Relaxed structures from a DFT study of these cases:
- a Si dangling bond (backed by two C and one N) with added SH near the interface of nitrided SiO2 on 4H-SiC(11-20)
- a Si dangling bond (backed by two C and one N) near the interface of nitrided SiO2 on 4H-SiC(11-20)

They can include metastable forms and reference structures, such as a clean host or a free molecule. Learned potentials proposed many of the starting structures, and made any amorphous part.

A periodic cell (C68H4N12O60SSi107, charge +2), relaxed in r2SCAN:
252
Lattice="10.6618 0 0 0 10.0772 0 0.2082 1.0451 27.3764" pbc="T T T"
C 2.727 2.147 0.544
Si 2.631 0.178 0.579
Si 7.981 0.375 0.73
Si 0.974 2.914 0.685
Si 9.941 5.416 0.688
Si 6.203 7.823 0.697
C 6.271 9.693 0.718
Si 6.269 2.862 0.789
Si 4.59 5.295 0.771
Si 0.932 7.854 0.768
N 7.858 2.145 0.921
N 6.214 4.612 0.908
N 0.873 4.667 0.877
N 4.629 7.045 0.907
N 10.011 7.157 0.924
N 1.001 9.618 0.863
C 8.933 4.676 2.135
C 3.604 9.672 2.134
Si 0.067 0.253 2.171
Si 5.359 0.273 2.203
C 0.046 2.142 2.157
Si 3.583 2.761 2.197
Si 8.908 2.786 2.2
C 3.582 4.656 2.224
Si 1.822 5.297 2.217
Si 7.162 5.297 2.201
C 1.875 7.173 2.23
C 7.202 7.183 2.159
Si 3.647 7.766 2.199
Si 8.975 7.814 2.189
C 8.953 9.713 2.168
C 5.346 2.157 2.255
Si 2.712 0.231 3.706
Si 8.061 0.259 3.737
C 2.693 2.13 3.73
Si 0.919 2.771 3.742
Si 9.816 5.296 3.733
Si 6.294 7.81 3.729
C 6.277 9.702 3.736
C 8.056 2.16 3.766
Si 6.261 2.782 3.771
C 0.934 4.66 3.765
C 6.283 4.673 3.768
Si 4.489 5.287 3.764
C 4.512 7.187 3.77
C 9.826 7.194 3.762
Si 0.954 7.806 3.758
C 0.931 9.698 3.752
Si 0.053 0.253 5.287
Si 5.388 0.252 5.274
C 0.044 2.145 5.29
C 5.375 2.146 5.299
Si 3.59 2.766 5.282
Si 8.926 2.778 5.303
C 3.6 4.654 5.299
C 8.935 4.663 5.286
Si 1.817 5.288 5.298
Si 7.153 5.298 5.297
C 1.836 7.183 5.3
C 7.167 7.19 5.284
Si 3.616 7.81 5.29
Si 8.945 7.813 5.292
C 3.604 9.698 5.273
C 8.935 9.7 5.288
C 2.707 2.145 6.829
C 8.04 2.149 6.842
Si 0.925 2.773 6.836
Si 6.255 2.776 6.836
C 0.935 4.658 6.839
C 6.268 4.663 6.838
Si 4.483 5.291 6.836
Si 9.815 5.295 6.83
C 4.495 7.185 6.838
C 9.826 7.186 6.834
Si 0.945 7.811 6.831
Si 6.275 7.814 6.818
C 0.936 9.697 6.84
C 6.266 9.7 6.822
Si 2.715 10.33 6.818
Si 8.048 10.334 6.826
C 5.37 2.15 8.366
C 10.703 2.145 8.374
Si 3.586 2.774 8.381
Si 8.918 2.774 8.387
C 3.598 4.661 8.373
C 8.93 4.66 8.372
Si 1.812 5.292 8.379
Si 7.146 5.297 8.375
C 1.829 7.184 8.368
C 7.16 7.188 8.358
Si 3.608 7.813 8.375
Si 8.941 7.813 8.37
C 3.597 9.701 8.371
C 8.932 9.699 8.37
Si 5.38 10.335 8.359
Si 10.713 10.331 8.384
C 2.699 2.148 9.925
C 8.031 2.149 9.926
Si 0.912 2.769 9.928
Si 6.246 2.778 9.91
C 0.927 4.655 9.913
C 6.263 4.665 9.911
Si 4.479 5.296 9.916
Si 9.804 5.289 9.921
C 4.498 7.19 9.916
C 9.827 7.182 9.904
Si 0.948 7.809 9.911
Si 6.279 7.816 9.901
C 0.933 9.697 9.938
C 6.265 9.702 9.891
Si 2.714 10.33 9.924
Si 8.048 10.333 9.917
C 5.367 2.161 11.435
C 3.604 4.668 11.448
C 1.836 7.186 11.431
C 7.167 7.194 11.429
Si 8.957 7.814 11.449
Si 5.388 10.337 11.432
C 10.691 2.143 11.459
Si 3.572 2.778 11.481
Si 8.901 2.759 11.489
C 8.912 4.653 11.462
Si 1.813 5.282 11.455
Si 7.132 5.3 11.462
Si 3.62 7.813 11.468
C 3.596 9.709 11.47
C 8.929 9.704 11.454
Si 10.709 10.323 11.499
Si 0.873 2.735 13.04
Si 6.234 2.785 13.003
C 0.918 4.639 12.995
C 6.251 4.674 13.031
Si 4.464 5.304 13.021
Si 9.825 5.296 12.986
C 4.539 7.185 13.021
C 9.875 7.183 12.975
Si 0.984 7.804 13.001
Si 6.307 7.811 12.997
C 6.28 9.704 12.961
Si 8.057 10.311 13.036
Si 2.694 10.35 13.03
C 8.005 2.138 13.057
C 2.652 2.158 13.052
C 0.936 9.691 13.092
N 10.556 2.016 14.341
N 5.206 2.153 14.265
N 3.471 4.636 14.322
N 2.005 7.119 14.254
N 7.31 7.148 14.288
Si 1.865 5.386 14.443
N 9.002 9.588 14.358
Si 5.338 10.467 14.395
Si 3.628 2.883 14.499
Si 7.224 5.388 14.496
Si 3.583 7.831 14.499
Si 8.921 7.827 14.471
C 3.639 9.697 14.5
Si 8.974 2.778 14.568
C 8.982 4.679 14.56
Si 10.592 10.341 14.595
H 3.135 10.047 15.412
O 6.36 10.127 15.58
O 0.896 5.164 15.746
H 8.387 2.275 15.826
O 6.448 4.925 15.827
O 9.629 7.116 15.769
Si 9.956 5.503 15.949
O 4.212 7.298 15.886
O 3.127 2.516 16.009
O 0.448 9.89 16.085
O 4.148 4.667 17.125
Si 6.397 10.009 17.169
Si 5.728 5.033 17.26
Si 3.322 3.314 17.437
O 9.489 5.03 17.417
Si 4.631 7.581 17.427
O 5.133 9.106 17.594
O 7.783 9.332 17.571
Si 0.531 9.981 17.731
O 6.394 1.405 17.775
O 5.825 6.551 17.788
O 0.348 1.459 18.095
O 1.878 3.583 18.071
O 6.395 3.98 18.275
O 1.969 9.481 18.276
O 3.372 7.327 18.4
O 4.204 2.492 18.523
O 10.085 9.131 18.565
Si 5.814 2.543 18.738
Si 0.923 2.659 19
Si 9.842 5.019 19.001
Si 8.528 9.264 19.002
O 0.379 6.084 19.267
Si 2.742 8.499 19.32
O 10.32 3.546 19.461
O 7.871 8 19.762
O 8.596 5.473 19.938
O 8.266 10.569 19.933
O 3.999 9.215 20.035
O 1.819 2.108 20.219
O 6.286 2.282 20.242
O 1.762 7.922 20.472
Si 0.622 6.812 20.699
Si 8.408 6.867 20.77
Si 7.21 1.164 20.969
O 9.872 7.423 21.227
Si 4.589 9.697 21.455
O 6.17 10.085 21.465
Si 2.394 1.792 21.678
O 3.752 0.949 21.783
O 0.996 5.702 21.819
O 7.442 6.646 22.038
O 8.07 1.932 22.113
O 1.196 0.982 22.429
O 2.798 3.138 22.498
O 4.301 8.519 22.527
O 9.729 4.049 22.692
O 7.027 4.212 22.89
Si 8.33 3.252 23.024
Si 0.232 5.123 23.122
Si 6.839 5.775 23.278
O 5.293 6.245 23.573
Si 4.917 7.822 23.839
O 10.243 6.286 24.018
Si 1.075 10.869 24.025
Si 2.483 3.392 24.057
O 1.401 4.569 24.082
O 6.369 8.461 24.071
O 1.897 9.578 24.515
O 10.196 10.806 24.454
O 8.492 2.761 24.574
O 1.837 2.054 24.703
O 7.711 5.949 24.652
O 7.564 10.477 24.896
O 3.713 3.754 25.036
O 8.899 8.24 24.978
Si 9.111 6.644 25.084
O 3.987 8.189 25.136
Si 8.869 1.302 25.15
Si 7.44 8.902 25.154
Si 2.84 9.159 25.75
S 10.716 3.5 26.337
Si 4.073 4.004 26.58
O 9.488 6.202 26.606
O 6.96 8.425 26.626
O 3.384 10.477 26.618
O 9.053 1.195 26.761
O 5.613 3.472 26.843
O 4.122 5.626 26.843
O 1.879 8.371 26.8
H 9.536 3.736 26.954
H 5.957 11.084 27.192

A periodic cell (C68H4N12O60SSi107, charge +1, net moment 1 μB), relaxed in r2SCAN:
252
Lattice="10.6618 0 0 0 10.0772 0 0.2082 1.0451 27.3764" pbc="T T T"
C 2.73 2.149 0.543
Si 2.635 0.178 0.588
Si 7.986 0.375 0.738
Si 0.974 2.913 0.684
Si 9.947 5.419 0.694
Si 6.208 7.823 0.704
C 6.276 9.693 0.722
Si 6.273 2.861 0.794
Si 4.595 5.296 0.776
Si 0.939 7.856 0.774
N 7.863 2.145 0.919
N 6.22 4.612 0.907
N 0.878 4.669 0.876
N 4.635 7.046 0.904
N 10.017 7.16 0.924
N 1.005 9.619 0.86
C 8.938 4.677 2.135
C 3.611 9.673 2.133
Si 0.075 0.252 2.176
Si 5.364 0.273 2.21
C 0.05 2.143 2.156
Si 3.588 2.761 2.2
Si 8.914 2.786 2.202
C 3.587 4.656 2.223
Si 1.828 5.297 2.219
Si 7.168 5.297 2.205
C 1.882 7.173 2.228
C 7.208 7.183 2.159
Si 3.654 7.766 2.204
Si 8.981 7.814 2.194
C 8.959 9.714 2.169
C 5.351 2.157 2.256
Si 2.718 0.231 3.712
Si 8.067 0.259 3.743
C 2.699 2.131 3.729
Si 0.925 2.77 3.743
Si 9.824 5.296 3.736
Si 6.301 7.81 3.735
C 6.284 9.702 3.738
C 8.062 2.161 3.765
Si 6.269 2.781 3.773
C 0.94 4.661 3.763
C 6.288 4.673 3.768
Si 4.497 5.288 3.766
C 4.52 7.188 3.769
C 9.833 7.195 3.762
Si 0.961 7.807 3.761
C 0.937 9.699 3.75
Si 0.061 0.252 5.29
Si 5.395 0.251 5.278
C 0.051 2.145 5.289
C 5.382 2.146 5.299
Si 3.6 2.764 5.282
Si 8.937 2.776 5.303
C 3.607 4.654 5.297
C 8.942 4.663 5.284
Si 1.827 5.288 5.297
Si 7.163 5.297 5.298
C 1.844 7.183 5.298
C 7.176 7.189 5.283
Si 3.623 7.809 5.293
Si 8.952 7.812 5.295
C 3.613 9.698 5.271
C 8.944 9.701 5.288
C 2.717 2.144 6.827
C 8.049 2.149 6.84
Si 0.938 2.771 6.832
Si 6.267 2.774 6.835
C 0.944 4.657 6.836
C 6.277 4.662 6.836
Si 4.495 5.289 6.834
Si 9.828 5.293 6.828
C 4.505 7.185 6.835
C 9.837 7.186 6.832
Si 0.953 7.809 6.831
Si 6.283 7.812 6.82
C 0.947 9.697 6.837
C 6.276 9.699 6.821
Si 2.724 10.329 6.82
Si 8.056 10.332 6.828
C 5.381 2.148 8.364
C 10.714 2.144 8.37
Si 3.6 2.771 8.376
Si 8.933 2.771 8.382
C 3.608 4.659 8.37
C 8.941 4.658 8.369
Si 1.827 5.29 8.373
Si 7.161 5.294 8.372
C 1.84 7.183 8.364
C 7.172 7.186 8.356
Si 3.618 7.811 8.373
Si 8.95 7.81 8.368
C 3.609 9.7 8.367
C 8.944 9.698 8.368
Si 5.39 10.332 8.358
Si 10.722 10.329 8.382
C 2.712 2.146 9.921
C 8.043 2.146 9.921
Si 0.929 2.765 9.919
Si 6.262 2.775 9.904
C 0.939 4.653 9.908
C 6.275 4.663 9.907
Si 4.495 5.293 9.909
Si 9.821 5.286 9.914
C 4.511 7.188 9.911
C 9.84 7.181 9.899
Si 0.958 7.806 9.905
Si 6.29 7.813 9.896
C 0.947 9.695 9.932
C 6.278 9.699 9.888
Si 2.725 10.328 9.92
Si 8.059 10.33 9.913
C 5.381 2.158 11.431
C 3.619 4.666 11.444
Si 1.83 5.278 11.445
C 1.85 7.184 11.425
C 7.18 7.192 11.424
Si 8.968 7.81 11.441
Si 5.401 10.334 11.425
C 10.704 2.139 11.453
Si 3.589 2.775 11.47
Si 8.918 2.756 11.479
C 8.925 4.651 11.456
Si 7.149 5.297 11.453
Si 3.633 7.81 11.459
C 3.611 9.706 11.464
C 8.942 9.701 11.451
Si 10.72 10.319 11.491
C 2.666 2.154 13.046
Si 0.89 2.731 13.027
Si 6.25 2.781 12.993
C 0.932 4.635 12.988
C 6.265 4.671 13.026
Si 4.48 5.299 13.011
Si 9.842 5.293 12.974
C 4.554 7.181 13.015
C 9.89 7.18 12.969
Si 0.997 7.799 12.989
Si 6.32 7.807 12.988
C 6.294 9.701 12.957
Si 2.707 10.346 13.02
Si 8.071 10.308 13.026
C 8.019 2.135 13.051
C 0.952 9.687 13.086
N 2.018 7.115 14.249
N 10.574 2.013 14.335
N 5.223 2.151 14.262
N 3.489 4.633 14.319
N 7.324 7.146 14.283
Si 1.881 5.381 14.429
N 9.014 9.587 14.356
Si 5.35 10.465 14.383
Si 3.643 2.881 14.483
Si 7.24 5.386 14.483
Si 3.596 7.827 14.486
Si 8.936 7.825 14.456
C 3.653 9.694 14.492
Si 8.99 2.775 14.554
C 8.997 4.676 14.552
Si 10.604 10.337 14.58
H 3.146 10.045 15.401
O 6.366 10.127 15.577
O 0.912 5.162 15.739
H 8.407 2.276 15.817
O 6.47 4.927 15.824
O 9.641 7.114 15.761
Si 9.972 5.502 15.932
O 4.221 7.301 15.883
O 3.143 2.515 16.001
O 0.458 9.894 16.081
O 4.163 4.669 17.124
Si 5.744 5.035 17.25
Si 6.407 10.009 17.161
Si 3.337 3.314 17.422
O 9.509 5.035 17.409
Si 4.643 7.582 17.419
O 5.148 9.104 17.6
O 7.795 9.335 17.567
Si 0.542 9.984 17.719
O 6.41 1.402 17.777
O 5.836 6.552 17.786
O 0.362 1.461 18.098
O 1.896 3.584 18.067
O 6.407 3.982 18.271
O 1.978 9.483 18.273
O 3.387 7.33 18.4
O 4.217 2.492 18.515
O 10.098 9.137 18.563
Si 5.826 2.545 18.73
Si 0.941 2.663 18.995
Si 9.86 5.026 18.989
Si 8.54 9.269 18.995
O 0.395 6.092 19.261
Si 2.754 8.504 19.314
O 10.339 3.554 19.457
O 7.882 8.005 19.758
O 8.615 5.479 19.931
O 8.277 10.572 19.931
O 4.008 9.223 20.034
O 1.833 2.116 20.22
O 6.294 2.286 20.237
O 1.776 7.927 20.47
Si 0.634 6.819 20.695
Si 8.421 6.872 20.763
Si 7.22 1.171 20.964
O 9.884 7.434 21.219
Si 4.599 9.702 21.453
O 6.18 10.092 21.463
Si 2.405 1.798 21.68
O 3.762 0.953 21.785
O 1 5.709 21.815
O 7.455 6.65 22.031
O 8.081 1.942 22.105
O 1.206 0.989 22.43
O 2.814 3.142 22.499
O 4.314 8.522 22.523
O 9.742 4.053 22.695
O 7.039 4.219 22.882
Si 8.34 3.257 23.024
Si 0.243 5.13 23.124
Si 6.851 5.783 23.274
O 5.304 6.252 23.565
Si 4.925 7.828 23.841
O 10.251 6.293 24.018
Si 1.084 10.878 24.028
Si 2.497 3.401 24.059
O 1.423 4.585 24.072
O 6.376 8.465 24.073
O 1.905 9.587 24.515
O 10.203 10.818 24.45
O 8.493 2.765 24.57
O 7.722 5.953 24.646
O 1.845 2.065 24.699
O 7.574 10.481 24.882
O 3.727 3.759 25.036
O 8.905 8.245 24.971
Si 9.12 6.65 25.089
O 3.988 8.194 25.13
Si 8.876 1.309 25.155
Si 7.448 8.909 25.157
Si 2.843 9.164 25.756
S 10.717 3.512 26.332
Si 4.077 4.005 26.587
O 9.491 6.213 26.608
O 6.966 8.433 26.625
O 3.389 10.481 26.617
O 9.05 1.189 26.761
O 5.618 3.474 26.843
O 4.13 5.628 26.842
O 1.88 8.375 26.798
H 9.539 3.736 26.954
H 5.961 11.086 27.198

A periodic cell (C68H4N12O60SSi107), relaxed in r2SCAN:
252
Lattice="10.6618 0 0 0 10.0772 0 0.2082 1.0451 27.3764" pbc="T T T"
Si 2.638 0.18 0.608
C 2.734 2.147 0.574
Si 7.981 0.381 0.743
Si 0.979 2.931 0.708
Si 9.95 5.417 0.7
Si 6.204 7.82 0.716
C 6.273 9.688 0.729
Si 6.271 2.852 0.802
Si 4.593 5.29 0.788
Si 0.935 7.859 0.787
N 7.844 2.127 0.936
N 6.217 4.608 0.911
N 0.885 4.683 0.887
N 4.631 7.042 0.91
N 10.014 7.161 0.927
N 0.999 9.627 0.858
C 8.938 4.674 2.131
C 3.612 9.67 2.142
Si 0.077 0.255 2.194
Si 5.366 0.272 2.221
C 0.061 2.145 2.176
Si 3.591 2.757 2.221
Si 8.92 2.779 2.182
C 3.587 4.655 2.235
Si 1.829 5.301 2.233
Si 7.169 5.292 2.21
C 1.881 7.177 2.236
C 7.208 7.18 2.164
Si 3.654 7.764 2.217
Si 8.981 7.815 2.201
C 8.962 9.714 2.169
C 5.349 2.156 2.266
Si 2.718 0.23 3.726
Si 8.069 0.262 3.748
C 2.7 2.13 3.745
Si 9.825 5.292 3.74
Si 6.302 7.809 3.745
C 6.287 9.701 3.743
C 8.07 2.164 3.764
Si 0.927 2.766 3.757
Si 6.277 2.778 3.779
C 0.941 4.66 3.77
C 6.29 4.671 3.773
Si 4.501 5.286 3.776
C 4.521 7.187 3.776
C 9.834 7.194 3.766
Si 0.96 7.807 3.772
C 0.938 9.698 3.758
Si 5.397 0.25 5.287
Si 0.061 0.252 5.3
C 0.053 2.145 5.301
C 5.386 2.145 5.304
Si 3.606 2.762 5.291
Si 8.942 2.773 5.304
C 3.609 4.652 5.304
C 8.943 4.662 5.287
Si 1.831 5.286 5.305
Si 7.168 5.294 5.304
C 1.846 7.183 5.303
C 7.178 7.188 5.288
Si 3.624 7.808 5.302
Si 8.952 7.811 5.301
C 3.616 9.697 5.277
C 8.946 9.7 5.291
C 2.72 2.143 6.834
C 8.051 2.148 6.842
Si 0.944 2.768 6.837
Si 6.274 2.771 6.838
C 0.945 4.656 6.84
C 6.278 4.66 6.84
Si 4.501 5.287 6.839
Si 9.834 5.291 6.831
C 4.507 7.184 6.84
C 9.839 7.185 6.835
Si 0.954 7.808 6.837
Si 6.284 7.809 6.826
C 0.95 9.696 6.841
C 6.28 9.697 6.825
Si 2.725 10.327 6.827
Si 8.057 10.33 6.832
C 5.383 2.147 8.368
C 10.716 2.142 8.375
Si 3.608 2.768 8.378
Si 8.94 2.767 8.381
C 3.61 4.657 8.374
C 8.942 4.656 8.37
Si 1.834 5.288 8.375
Si 7.168 5.291 8.373
C 1.843 7.182 8.367
C 7.175 7.184 8.359
Si 3.618 7.808 8.375
Si 8.95 7.807 8.369
C 3.613 9.698 8.37
C 8.947 9.696 8.37
Si 5.39 10.33 8.361
Si 10.723 10.326 8.384
C 2.715 2.143 9.923
C 8.046 2.144 9.921
Si 0.935 2.762 9.917
Si 6.269 2.772 9.903
C 0.942 4.651 9.909
C 6.277 4.66 9.909
Si 4.502 5.289 9.908
Si 9.827 5.283 9.911
C 4.514 7.186 9.912
C 9.843 7.179 9.901
Si 0.959 7.803 9.903
Si 6.291 7.809 9.895
C 0.95 9.692 9.933
C 6.282 9.697 9.89
Si 2.726 10.325 9.919
Si 8.059 10.327 9.91
C 5.385 2.155 11.432
C 3.622 4.664 11.444
Si 1.836 5.275 11.441
Si 7.154 5.294 11.448
C 1.853 7.182 11.426
C 7.183 7.19 11.425
Si 8.969 7.807 11.436
Si 5.402 10.331 11.421
C 10.707 2.136 11.453
Si 3.595 2.772 11.465
Si 8.923 2.754 11.473
C 8.927 4.648 11.455
Si 3.634 7.806 11.454
C 3.615 9.703 11.464
C 8.944 9.699 11.452
Si 10.721 10.316 11.486
C 2.668 2.15 13.045
Si 0.893 2.728 13.021
Si 6.253 2.778 12.989
C 0.933 4.632 12.986
C 6.267 4.668 13.027
Si 4.483 5.296 13.005
Si 9.846 5.29 12.966
C 4.557 7.178 13.014
C 9.891 7.177 12.969
Si 0.999 7.795 12.983
Si 6.322 7.804 12.982
C 6.296 9.698 12.957
Si 2.708 10.343 13.014
Si 8.072 10.305 13.02
C 8.021 2.132 13.05
C 0.954 9.683 13.086
N 2.018 7.112 14.25
N 10.577 2.011 14.334
N 5.225 2.149 14.264
N 3.492 4.631 14.32
N 7.324 7.144 14.284
Si 1.882 5.377 14.423
Si 8.938 7.823 14.448
N 9.013 9.585 14.357
Si 5.349 10.463 14.374
Si 8.992 2.771 14.546
Si 3.643 2.878 14.473
C 8.998 4.673 14.548
Si 7.242 5.385 14.476
Si 3.597 7.824 14.477
C 3.654 9.69 14.49
Si 10.602 10.336 14.57
H 3.144 10.043 15.396
O 6.359 10.125 15.576
O 0.913 5.161 15.739
H 8.413 2.278 15.815
O 6.476 4.929 15.826
O 9.64 7.112 15.76
Si 9.972 5.499 15.921
O 4.22 7.301 15.883
O 3.139 2.514 15.995
O 0.452 9.901 16.083
O 4.161 4.668 17.125
Si 5.742 5.035 17.244
Si 6.404 10.007 17.156
Si 3.333 3.312 17.411
O 9.505 5.03 17.401
Si 4.64 7.581 17.415
O 5.149 9.102 17.607
O 7.794 9.335 17.562
Si 0.535 9.99 17.716
O 6.41 1.398 17.779
O 5.829 6.549 17.791
O 0.356 1.464 18.111
O 1.897 3.584 18.068
O 6.401 3.981 18.27
O 1.972 9.49 18.272
O 3.382 7.334 18.399
O 4.211 2.486 18.505
O 10.093 9.143 18.567
Si 5.818 2.543 18.723
Si 0.941 2.668 19
Si 9.856 5.033 18.978
Si 8.533 9.269 18.991
O 0.383 6.112 19.241
Si 2.749 8.509 19.309
O 10.344 3.569 19.46
O 7.869 8.007 19.752
O 8.613 5.484 19.927
O 8.264 10.57 19.928
O 4.001 9.227 20.033
O 1.83 2.126 20.231
O 6.278 2.283 20.233
O 1.769 7.934 20.465
Si 0.621 6.83 20.678
Si 8.412 6.876 20.759
Si 7.207 1.171 20.959
O 9.874 7.45 21.206
Si 4.588 9.7 21.456
O 6.17 10.092 21.465
Si 2.391 1.793 21.694
O 3.748 0.946 21.793
O 0.977 5.708 21.786
O 7.448 6.653 22.028
O 8.07 1.946 22.093
O 1.186 0.967 22.42
O 2.796 3.126 22.526
O 4.306 8.513 22.518
O 9.733 4.049 22.685
O 7.032 4.225 22.873
Si 8.331 3.258 23.017
Si 0.23 5.135 23.106
Si 6.845 5.786 23.277
O 5.293 6.246 23.561
Si 4.909 7.821 23.844
O 1.419 4.61 24.043
O 10.229 6.303 23.985
Si 1.055 10.863 24.02
Si 2.459 3.401 24.086
O 6.364 8.45 24.074
O 10.173 10.819 24.449
O 1.881 9.58 24.519
O 8.472 2.757 24.556
O 7.717 5.956 24.645
O 1.799 2.054 24.69
O 7.538 10.473 24.866
O 8.89 8.248 24.965
Si 8.834 1.303 25.148
O 3.69 3.744 25.063
Si 9.12 6.654 25.085
O 3.97 8.2 25.124
Si 7.429 8.902 25.163
Si 2.829 9.171 25.764
S 10.682 3.633 26.4
H 0.258 2.323 26.572
Si 4.061 3.998 26.613
O 9.534 6.222 26.588
O 6.955 8.429 26.629
O 3.377 10.49 26.616
O 9.026 1.174 26.747
O 5.607 3.472 26.85
O 1.872 8.379 26.804
O 4.123 5.625 26.851
H 5.953 11.081 27.208
